Formula  Space group  Method  Remark  Result  measured
rhombohedral In3CrS6  R3  r2SCAN and PBEsol+U  -  ε_∞ 10.4; ε_ionic 9.15; index of refraction 3.23; linear birefringence 0.031; sub-gap reflectivity R 0.278; α_el 37.8 Å³ per formula unit  -
orthorhombic KAg2TaSe4  Ama2  r2SCAN and r2SCAN+rVV10  -  ε_∞ 5.00; index of refraction 2.24; linear birefringence 0.122; sub-gap reflectivity R 0.146; α_el 31.8 Å³ per formula unit; wavenumber of the highest-lying longitudinal polar phonon 284 1/cm  -
cubic Cs3SbO3  P2_13  r2SCAN and r2SCAN+rVV10  -  ε_∞ 3.27; ε_ionic 4.55; index of refraction 1.81; linear birefringence 0.000; sub-gap reflectivity R 0.083; α_el 19.2 Å³ per formula unit  -
monoclinic Bi3MoO7  C2  HSE06  -  ε_∞ 6.30; index of refraction 2.51; linear birefringence 0.155; sub-gap reflectivity R 0.185; α_el 24.9 Å³ per formula unit  -
orthorhombic BaGa2B2O7  Cmcm  r2SCAN  -  ε_∞ 3.05; ε_ionic 5.10; index of refraction 1.75; linear birefringence 0.080; sub-gap reflectivity R 0.074; α_el 14.4 Å³ per formula unit  -
layered perovskite strontium pyroniobate  Cmc2_1  HSE06  -  ε_∞ 4.10; index of refraction 2.03; linear birefringence 0.104; sub-gap reflectivity R 0.115; α_el 18.5 Å³ per formula unit  refractive index = 2.06 (at 589 nm, least principal value)
trigonal Ba3Ti2VO8  P-3m1  r2SCAN+U and HSE06  has imaginary modes  ε_∞ 4.04; index of refraction 2.01; linear birefringence 0.066; sub-gap reflectivity R 0.113; α_el 26.2 Å³ per formula unit; wavenumber of the highest-lying longitudinal polar phonon 898 1/cm  -
monoclinic Mg4NiO5  C2/m  HSE06  -  ε_∞ 3.29; index of refraction 1.81; linear birefringence 0.009; sub-gap reflectivity R 0.084; α_el 9.57 Å³ per formula unit  -